When C14H12O2 (space group P-1) is calculated with r²SCAN+rVV10 shifted to the HSE06 gap, the refractive index extrapolated to infinite wavelength is 1.80, the ε∞ is 3.23, the index of refraction n for 589 nm light is 1.85, the Δn(λ → ∞) is 0.316, the optical birefringence at 589 nm is 0.359 and the Abbe number is 21.

When SrBOF3 (space group P21/c) is calculated with r²SCAN shifted to the HSE06 gap, the refractive index extrapolated to infinite wavelength is 1.51, the ε∞ is 2.28, the index of refraction n for 589 nm light is 1.52, the Δn(λ → ∞) is 0.010, the optical birefringence at 589 nm is 0.010 and the Abbe number is 110.

We ran r²SCAN+rVV10 shifted to the HSE06 gap on C13H8ClNO3 (space group P-1) and found that its refractive index extrapolated to infinite wavelength is 1.90, its ε∞ is 3.59, its index of refraction n for 589 nm light is 2.00, its Δn(λ → ∞) is 0.635, its optical birefringence at 589 nm is 0.783 and its Abbe number is 7.9.

When NaRbGe2As2 (space group P3m1) is calculated with r²SCAN+rVV10 shifted to the HSE06 gap, the refractive index extrapolated to infinite wavelength is 3.16, the ε∞ is 10.0, the index of refraction n for 589 nm light is 3.88, the Δn(λ → ∞) is 0.334, the optical birefringence at 589 nm is 1.136 and the lowest photon energy with direct absorption coefficient α_dir ≥ 1 μm⁻¹ is 1.12 eV.

We ran r²SCAN+U+rVV10 shifted to the HSE06 gap on CrI2 (space group C2/m) and found that its refractive index extrapolated to infinite wavelength is 2.16, its ε∞ is 4.65, its index of refraction n for 589 nm light is 2.27, its Δn(λ → ∞) is 0.209, its optical birefringence at 589 nm is 0.246 and its lowest photon energy with direct absorption coefficient α_dir ≥ 1 μm⁻¹ is 2.56 eV.

We ran r²SCAN+rVV10 shifted to the HSE06 gap on ULa2Tl3Se6 (space group C2/m) and found that its refractive index extrapolated to infinite wavelength is 2.73, its ε∞ is 7.43, its index of refraction n for 589 nm light is 2.68, its Δn(λ → ∞) is 0.121, its optical birefringence at 589 nm is 0.408 and its lowest photon energy with direct absorption coefficient α_dir ≥ 1 μm⁻¹ is 1.61 eV.

We ran r²SCAN shifted to the HSE06 gap on Ta2La3N5Se2 (space group I4/mmm) and found that its refractive index extrapolated to infinite wavelength is 3.17, its ε∞ is 10.0, its index of refraction n for 589 nm light is 3.42, its Δn(λ → ∞) is 0.284, its optical birefringence at 589 nm is 0.146 and its lowest photon energy with direct absorption coefficient α_dir ≥ 1 μm⁻¹ is 0.91 eV.

When Ag3Ge5P6 (space group I-43m) is calculated with r²SCAN shifted to the HSE06 gap, the refractive index extrapolated to infinite wavelength is 3.86, the ε∞ is 14.9, the index of refraction n for 589 nm light is 4.60, the lowest photon energy with direct absorption coefficient α_dir ≥ 1 μm⁻¹ is 0.98 eV, the theoretical E_onset − Eg is 0.05 eV and the lowest photon energy with direct absorption coefficient α_dir ≥ 10 μm⁻¹ is 1.49 eV.

We ran r²SCAN+rVV10 shifted to the HSE06 gap on Bi3SbSe6 (space group P21/m) and found that its refractive index extrapolated to infinite wavelength is 3.86, its ε∞ is 14.9, its index of refraction n for 589 nm light is 5.06, its Δn(λ → ∞) is 0.360, its optical birefringence at 589 nm is 0.985 and its lowest photon energy with direct absorption coefficient α_dir ≥ 1 μm⁻¹ is 1.30 eV.

When Co2NbYSb2 (space group Pmn21) is calculated with r²SCAN shifted to the HSE06 gap, the refractive index extrapolated to infinite wavelength is 4.15, the ε∞ is 17.2, the index of refraction n for 589 nm light is 5.80, the Δn(λ → ∞) is 0.081, the optical birefringence at 589 nm is 0.348 and the lowest photon energy with direct absorption coefficient α_dir ≥ 1 μm⁻¹ is 1.53 eV.

We ran r²SCAN shifted to the HSE06 gap on Ag3RhF6 (space group C2/m) and found that its refractive index extrapolated to infinite wavelength is 1.86, its ε∞ is 3.46, its index of refraction n for 589 nm light is 1.91, its Δn(λ → ∞) is 0.041, its optical birefringence at 589 nm is 0.060 and its lowest photon energy with direct absorption coefficient α_dir ≥ 1 μm⁻¹ is 3.38 eV.

When Ba2TiO6Te (space group R3) is calculated with r²SCAN shifted to the HSE06 gap, the refractive index extrapolated to infinite wavelength is 2.17, the ε∞ is 4.70, the index of refraction n for 589 nm light is 2.25, the Δn(λ → ∞) is 0.123, the optical birefringence at 589 nm is 0.145 and the Abbe number is 20.

When Mg2ScO6P (space group C2/c) is calculated with r²SCAN shifted to the HSE06 gap, the refractive index extrapolated to infinite wavelength is 1.70, the ε∞ is 2.89, the index of refraction n for 589 nm light is 1.72, the Δn(λ → ∞) is 0.088, the optical birefringence at 589 nm is 0.094 and the Abbe number is 55.

When chalcopyrite BeGeN2 is calculated with r²SCAN shifted to the HSE06 gap, the refractive index extrapolated to infinite wavelength is 2.17, the ε∞ is 4.72, the index of refraction n for 589 nm light is 2.21, the Δn(λ → ∞) is 0.012, the optical birefringence at 589 nm is 0.013 and the Abbe number is 40.

We ran r²SCAN shifted to the HSE06 gap on YKP2O6 (space group C2/c) and found that its refractive index extrapolated to infinite wavelength is 1.60, its ε∞ is 2.57, its index of refraction n for 589 nm light is 1.62, its Δn(λ → ∞) is 0.015, its optical birefringence at 589 nm is 0.014 and its Abbe number is 52.

We ran r²SCAN+rVV10 shifted to the HSE06 gap on AuNdBaSe2S (space group Cmcm) and found that its refractive index extrapolated to infinite wavelength is 2.68, its ε∞ is 7.19, its index of refraction n for 589 nm light is 2.96, its Δn(λ → ∞) is 0.055, its optical birefringence at 589 nm is 0.090 and its lowest photon energy with direct absorption coefficient α_dir ≥ 1 μm⁻¹ is 2.38 eV.